Computed values

With MS1, we obtain for Cd substituting for Sc (4-fold site) in CaMgSc4O8 (R3m) (1 in 16) (remark: doubtful: it includes the strain energy of another functional's geometry) a substitution energy of 7.74 eV.